Calculated properties

NaHgNpBr6 (space group P312) / r2SCAN+U / average QTAIM charge of Na 0.87 e / average QTAIM charge of Hg 0.84 e / average QTAIM charge of Np 2.00 e / average QTAIM charge of Br -0.62 e
Y2Ag3SnSe6 (space group C2/m, #12) / r2SCAN / average QTAIM charge of Ag 0.42 e / average QTAIM charge of Y 1.96 e / average QTAIM charge of Sn 1.09 e / average QTAIM charge of Se -1.05 e
ZrTi3 (space group Pmm2, #25) / r2SCAN / average QTAIM charge of Zr -0.28 e / average QTAIM charge of Ti 0.09 e
Cs8Br4Cl3 (space group C2/m) / r2SCAN+rVV10 / average QTAIM charge of Cs 0.79 e / average QTAIM charge of Br -0.84 e / average QTAIM charge of Cl -0.87 e
ScMnFe (space group Imma, #74) / r2SCAN / average QTAIM charge of Sc 1.44 e / average QTAIM charge of Mn -0.54 e / average QTAIM charge of Fe -0.90 e
AgCuSbS4 (space group Imma, #74) / r2SCAN / average QTAIM charge of Ag 0.47 e / average QTAIM charge of Cu 0.75 e / average QTAIM charge of Sb 1.65 e / average QTAIM charge of S -0.72 e
HfRhPdPt (space group Pmmm) / r2SCAN / average QTAIM charge of Hf 1.87 e / average QTAIM charge of Rh -0.50 e / average QTAIM charge of Pd -0.45 e / average QTAIM charge of Pt -0.92 e
SrAg3In6 (space group P21/m, #11) / r2SCAN / average QTAIM charge of Sr 1.34 e / average QTAIM charge of Ag -0.49 e / average QTAIM charge of In 0.02 e
CsLa2AgSe4 (space group Cmcm) / r2SCAN+rVV10 / average QTAIM charge of Cs 0.78 e / average QTAIM charge of Ag 0.18 e / average QTAIM charge of La 1.85 e / average QTAIM charge of Se -1.17 e
Sr5Al5Sn (space group P-6m2, #187) / r2SCAN / average QTAIM charge of Sr 1.25 e / average QTAIM charge of Al -0.78 e / average QTAIM charge of Sn -2.35 e
KSi (space group I41/acd) / r2SCAN / average QTAIM charge of K 0.75 e / average QTAIM charge of Si -0.75 e
La6GeS5 (space group C2/m, #12) / r2SCAN+rVV10 / average QTAIM charge of La 1.59 e / average QTAIM charge of Ge -1.91 e / average QTAIM charge of S -1.53 e